First-principles data

- tetragonal Al₂Pt₂La (space group I4/mmm, tetragonal), (104) surface: r2SCAN surface energy 1.4 J/m²
- monoclinic BiTl (space group P2₁/m, monoclinic), (001) surface: RPBE surface energy 0.0 J/m²
- orthorhombic RuNi₃Si₂ (space group Pmc2₁, orthorhombic), (121) surface, non-spin-polarized: r2SCAN surface energy 2.3 J/m²
- monoclinic VHf₇Sr₈N₁₆ (space group C2/m, monoclinic), (131̄) surface: r2SCAN (remark: may be polar) surface energy 0.8 J/m²
- rhombohedral YLaO₂ (space group R3̄m, rhombohedral), (011̄2) surface: r2SCAN surface energy 0.7 J/m²
- hexagonal HgMgNd (space group P6̄2m, hexagonal), (112̄1) surface: r2SCAN surface energy 1.0 J/m²
- cubic Ni₃Zr₃N (space group Fd3̄m, cubic), (110) surface, non-spin-polarized: r2SCAN surface energy 2.1 J/m²
- rhombohedral ordered ZnTe₀.₅Se₀.₅ (space group R3m, rhombohedral), (011̄8) surface: r2SCAN surface energy 0.3 J/m²
- orthorhombic CuHf₄N₂ (space group Cmcm, orthorhombic), (011) surface: r2SCAN surface energy 2.3 J/m²
- orthorhombic IrLa₄ (space group Pbcm, orthorhombic), (103) surface: PBEsol surface energy 0.8 J/m²
- orthorhombic ordered Sn₀.₅Ge₀.₅S (space group Pmc2₁, orthorhombic), (001) surface: r2SCAN+rVV10 surface energy 0.3 J/m²
- monoclinic TiHf₂N₂ (space group C2/m, monoclinic), (010) surface: r2SCAN surface energy 1.8 J/m²
- hexagonal In₂CaP₂ (space group P6₃/mmc, hexagonal), (213̄0) surface: r2SCAN surface energy 0.8 J/m²
- tetragonal ordered In₀.₅Al₀.₅Bi (space group I4̄2d, tetragonal), (101) surface: PBEsol surface energy 0.4 J/m²
- half-Heusler SnAuMg, (331) surface: r2SCAN surface energy 0.9 J/m²
- orthorhombic IrPTe (space group Pbca, orthorhombic), (001) surface: r2SCAN surface energy 0.7 J/m²
- L21-AlTiNi₂, (211) surface, non-spin-polarized: r2SCAN surface energy 2.3 J/m²
- Cd11Ga(CN2)12 (space group C2/m), (33-1) surface: r2SCAN surface energy 0.3 J/m²
- orthorhombic FeMn₃ (space group Immm, orthorhombic), (112) surface: r2SCAN surface energy 2.0 J/m²
- orthorhombic Fe₂LuBC (space group Cmcm, orthorhombic), (112) surface: r2SCAN surface energy 1.9 J/m²
- tetragonal Au₃Zr₂ (space group P4/nmm, tetragonal), (111) surface: PBEsol surface energy 1.6 J/m²
- tetragonal BiLa₃O₂ (space group I4/mmm, tetragonal), (105) surface: r2SCAN+rVV10 surface energy 0.9 J/m²
- Ga2AlAsTe3 (space group Cm), (010) surface: r2SCAN+rVV10 surface energy 0.5 J/m²
- Ti6CN2 (space group P42/mnm), (211) surface: r2SCAN surface energy 2.8 J/m²